First-principles data

Be<sub>2</sub>SiON<sub>2</sub> (Pmc2<sub>1</sub>, no. 26); DFT-r2SCAN; formation energy -1.9 eV per atom
In<sub>4</sub>Bi<sub>3</sub>Sb (I-42m, no. 121); r²SCAN+rVV10; formation energy -0.1 eV per atom
AlSbO3S (R-3); r²SCAN+rVV10; formation energy -1.8 eV per atom
K8SrCaW4ReO20(AsO4) (P1); DFT-HSE06; formation energy -2.2 eV per atom
Cu<sub>4</sub>CrSe<sub>5</sub> (P2/m, no. 10); r²SCAN+rVV10; formation energy -0.4 eV per atom
MgMnScO<sub>4</sub> (P4<sub>3</sub>, no. 78); r²SCAN+U; formation energy -3.0 eV per atom
Cu3As2 (R32); r²SCAN+rVV10; formation energy 0.1 eV per atom
Pd<sub>2</sub>Al<sub>3</sub>O<sub>7</sub> (P3, no. 143); DFT-r2SCAN; formation energy -2.2 eV per atom
Pt<sub>3</sub>In<sub>2</sub>As<sub>4</sub> (Pca2<sub>1</sub>, no. 29), non-spin-polarized; r²SCAN+rVV10; formation energy -0.5 eV per atom
HgNbSe<sub>3</sub> (P4/nmm, no. 129); r²SCAN+rVV10; formation energy -0.4 eV per atom
K<sub>2</sub>Mn<sub>7</sub>Fe<sub>4</sub>O<sub>20</sub>(OH)<sub>2</sub> (C2/m, no. 12); r²SCAN+U; formation energy -1.8 eV per atom
Nb<sub>7</sub>C<sub>2</sub> (C2/m, no. 12); DFT-r2SCAN; formation energy -0.4 eV per atom
CaBi<sub>2</sub>TeSe<sub>3</sub> (P2/m, no. 10); DFT-r2SCAN; formation energy -0.9 eV per atom
SrCuZnF<sub>7</sub> (C2/c, no. 15); DFT-r2SCAN; formation energy -2.7 eV per atom
Mo<sub>3</sub>CrC<sub>3</sub> (Pmm2, no. 25); DFT-r2SCAN; formation energy -0.1 eV per atom
LiSbS<sub>2</sub> (P-3m1, no. 164); r²SCAN+rVV10; formation energy -0.7 eV per atom
ScTi<sub>2</sub>Se<sub>6</sub> (P-31m, no. 162); r²SCAN+rVV10; formation energy -1.4 eV per atom
V<sub>5</sub>Mn<sub>2</sub>Zn<sub>3</sub> (P4/mmm, no. 123); DFT-r2SCAN; formation energy -0.1 eV per atom
CrNiSi<sub>2</sub> (P2<sub>1</sub>, no. 4); DFT-r2SCAN; formation energy -0.3 eV per atom
orthorhombic gadolinium scandium oxide; DFT-r2SCAN; formation energy -3.8 eV per atom
NiPd<sub>6</sub>Ga (P4/mmm, no. 123); DFT-r2SCAN; formation energy -0.2 eV per atom
AlHfVO<sub>6</sub> (C2, no. 5); DFT-r2SCAN; formation energy -3.1 eV per atom
ScHfMnCo<sub>3</sub> (R3m, no. 160); r²SCAN+rVV10; formation energy -0.3 eV per atom
Sc<sub>2</sub>GaB<sub>2</sub> (C2/m, no. 12); DFT-r2SCAN; formation energy -0.7 eV per atom
Al<sub>2</sub>SnSi<sub>2</sub> (P6<sub>3</sub>/mmc, no. 194); DFT-r2SCAN; formation energy 0.2 eV per atom
Ca7La2Sm2O9 (I4/mmm); DFT-r2SCAN; formation energy -2.8 eV per atom
Rb2PtHg (P-3m1); DFT-r2SCAN; formation energy -0.2 eV per atom
MgInO<sub>2</sub> (Pmmn, no. 59); DFT-r2SCAN; formation energy -2.2 eV per atom
magnesite (magnesium carbonate); DFT-r2SCAN; formation energy -2.2 eV per atom [lab value: formation enthalpy -1096 kJ/mol (298 K)]
Ga<sub>2</sub>HfO<sub>3</sub> (Pc, no. 7); DFT-r2SCAN; formation energy -2.5 eV per atom
WSeF<sub>2</sub> (Cmcm, no. 63); r²SCAN+U+rVV10; formation energy -1.6 eV per atom
SmCrCoSi<sub>2</sub> (P4/nmm, no. 129); DFT-r2SCAN; formation energy -0.6 eV per atom